wurtzite aluminum nitride (space group P6_3mc), As_i, charge -1
functional: PBEsol
distance between As and its nearest N neighbour: 1.90 Å
distance between As and its nearest Al neighbour: 2.22 Å
separation of arsenic from its 2nd nearest neighbouring aluminum atom: 2.24 Å